DFT results

According to r²SCAN, oxygen adsorbed on a single atomic layer of technetium over platinum on palladium (111) subjected to -2% strain (remark: may be unconverged) has a work function change at 1/4 ML of -0.17 eV.